BEEF-vdW on rev-vdW-DF2 geometries run on (111) face of bare aluminum, ordered monolayer of the phosphonic acid C6H7O3P (R-PO(OH)2 → RPO3* + H2, R = phenyl), grafting density 4.15 molecules/nm², 2 per simulation cell (remark: this kind of calculation missed its lab check; such changes were mostly too negative; a thicker slab binds a little more weakly) finished: work-function modification Δϕ due to the coating = -1.15 eV
optB88-vdW on rev-vdW-DF2 geometries run on hydroxylated α-Al2O3(0001) surface with 15.3 bridging OH groups per nm², ordered monolayer of the silanetriol C11H24O3Si (O-H* + R-Si(OH)3 → O-Si(OH)2R* + H2O, R = undec-10-enyl), grafting density 5.11 molecules/nm², 1 per simulation cell (remark: this kind of calculation missed its lab check; such changes were mostly too negative; the silanes aren't cross-linked) finished: Φ_coated − Φ_uncoated (step in E_vac at zero band bending) = 1.41 eV
rev-vdW-DF2 run on bare ZrN(100) surface, ordered monolayer of the phosphonic acid C8H19O3P (R-PO(OH)2 → RPO3H* + ½ H2, R = octyl), grafting density 4.77 molecules/nm², 1 per simulation cell (remark: this kind of calculation missed its lab check; such changes were mostly too negative) finished: work-function modification Δϕ due to the coating = 0.19 eV
BEEF-vdW on rev-vdW-DF2 geometries run on (111) face of bare silver, ordered monolayer of the alkyne C6H10 (R-C≡CH → RCC* + ½ H2, R = butyl), grafting density 3.97 molecules/nm², 2 per simulation cell (remark: this kind of calculation missed its lab check; such changes were mostly too negative) finished: work-function modification Δϕ due to the coating = -1.29 eV